DFT results

[MACE-MPA-0 (machine-learned potential)] Ag4ZnIn2 (C2/m), (100) surface, 11.6 Å film: specific surface energy = 0.6 J/m2
[SCAN] Zn2SiO4 (I-42m), (101) surface, 4.0 Å film: E_vac − E_VBM = 7.2 eV
[DFT (LDA)] Ca2MgO3 (P-3m1), (11-20) surface, 9.7 Å film: E_vac − E_VBM = 3.8 eV
[DFT-HSE06] monoclinic ScGdO3 (#11): total magnetic moment per atom = 1.4 μB per atom
[DFT-PBEsol] wolframite-type VInO4 (#13), Mn atom occupying a vanadium lattice site, 1 out of 4: net spin magnetization integrated over the cell = 1.998 μB, largest atomic spin magnetic moment = 1.849 μB
[TM] Ba2HfOS3 (Immm), (010) surface, 12.4 Å film (remark: doubtful: it includes the strain energy of another functional's geometry): specific surface energy = 0.8 J/m2
[DFT-r2SCAN] ZnWO4 (P2/c), Ga substituting for W, 12.5% Ga: length of lattice vector a = 4.654 Å, unit cell dimension b = 5.731 Å, cell parameter along the c axis = 4.936 Å, mean dopant–neighbour distance over the 6 closest atoms = 1.978 Å, atomic volume change ΔΩ/Ω0 = 0.132 %
[DFT-r2SCAN] inverse Heusler CoFe2Si(110) surface (#216), 5.9-Å-thick slab: total magnetic moment per atom = 1.6 μB per atom
[r2SCAN+SOC] monoclinic Sn3Cu4AgNi4 (#8), Al atom occupying a Sn lattice site (next to 2 Ag, 6 Cu and 4 Ni), 1 out of 9: mean density of states in a window of roughly ±0.4 eV centred on EF = 0.476 states/eV per atom
[r2SCAN+rVV10+SOC] MgSc2Hf (P4/mmm), neutral Hf-on-Mg antisite, 48-atom cell, from the pure elements (remark: doubtful: it includes the strain energy of another functional's geometry): ΔEf = 1.4 eV
[DFT (LDA)] 1T-ZrTe2: mean density of states in a window of roughly ±0.4 eV centred on EF = 0.332 states/eV per atom
[rVV10] monoclinic ordered SrPb2I5.5Br0.5 (#6): electron effective mass m* = 0.34 m_0
[DFT (LDA)] rhombohedral Y2PTe(11-20) surface (#166), 8.1-Å-thick slab (remark: doubtful: it includes the strain energy of another functional's geometry): specific surface energy = 1.3 J/m2
[r2SCAN+rVV10] hexagonal WO3 (P6/mmm): E_form = -2.3 eV per atom; vs experiment: WO3 (monoclinic, P21/c): formation enthalpy -842.7 kJ/mol (298 K)
[PET-OMat-S (machine-learned potential)] monoclinic ordered CdGeP0.5As1.5 (#5): B0 = 53 GPa
[DFT-HSE06] Ir3Si2 (P-3m1): calculated band gap Eg = 0.0 eV
[DFT-PBEsol] trigonal Ru6Nb2TaTi3(10-10) surface (#164), 7.6-Å-thick slab: calculated band gap Eg = 0.0 eV
[DFT-PBEsol] triclinic CoNa4O4 (#2), Cl atom occupying an O lattice site (site 4 of 4), 1 out of 16 (remark: not the ground state): net spin magnetization integrated over the cell = 19 μB, largest atomic spin magnetic moment = 2.909 μB
[rVV10] monoclinic GaNaAs(001) surface (#12), 21.3-Å-thick slab (remark: doubtful: it includes the strain energy of another functional's geometry): specific surface energy = 0.3 J/m2
[DFT-r2SCAN] YFeB (P4/nmm) (remark: doubtful: it includes the strain energy of another functional's geometry): E_form = -0.3 eV per atom
[DFT-HSE06] tetragonal SnAg2(100) surface (#139), 9.1-Å-thick slab: calculated band gap Eg = 0.0 eV
[DFT-r2SCAN] CdGa2SiO6 (P-3m1), neutral Cd-on-Ga antisite, 40-atom cell: mean outward NN displacement Δr around the defect = 0.226 Å, greatest distance moved by any host atom = 0.429 Å
[DFT-PBEsol] tetragonal Al4Ni3Pt (#139), neutral Pt vacancy, 32-atom simulation cell, with respect to the elemental phases: ΔEf = 2.2 eV
[DFT-r2SCAN] tetragonal ordered Y2Si0.5Ge0.5S(100) surface (#119), 11.3-Å-thick slab: ⟨dNN⟩ = 2.807 Å, film thickness (nucleus to nucleus) = 8.814 Å, minimum interatomic distance = 2.757 Å